Computed values

hybrid DFT (HSE06) run on MgMo₂O₄ (magnesium molybdenum oxide) [Cm] finished: calculated E_gap = 1.48 eV
hybrid DFT (HSE06) run on RhVSe₄ (rhodium vanadium selenide) [Cm] finished: calculated E_gap = 0.16 eV
hybrid DFT (HSE06) run on Rb₄BiNp₃Te₈ (rubidium bismuth neptunium telluride) [R-3m] finished: calculated E_gap = 1.79 eV
hybrid DFT (HSE06) run on Mn₃B₇O₁₃F boracite finished: calculated E_gap = 5.25 eV
hybrid DFT (HSE06) run on CaAg2PuS4 [I-4m2] finished: calculated E_gap = 0.00 eV
hybrid DFT (HSE06) run on Na₃LiHf₂Se₆ (sodium lithium hafnium selenide) [C2/m] finished: calculated E_gap = 2.25 eV
DFT (r2SCAN) run on Ti₄In₂ON [P-3m1] finished: calculated E_gap = 0.00 eV
hybrid DFT (HSE06) run on CsLiBaBr₄ (cesium lithium barium bromide) [P2₁/m] finished: calculated E_gap = 5.40 eV
hybrid DFT (HSE06) run on C₅H₉NO₂ [P2₁2₁2₁] finished: calculated E_gap = 6.82 eV
hybrid DFT (HSE06) run on Ba₆Re₂ON₆ [R-3] finished: calculated E_gap = 0.00 eV
DFT (r2SCAN) run on Ac₅Os₂O₁₂ (actinium osmium oxide) [C2/m] finished: calculated E_gap = 0.34 eV
DFT (r2SCAN) run on Ca₂LaPaO₆ (calcium lanthanum protactinium oxide) [R3] finished: calculated E_gap = 3.86 eV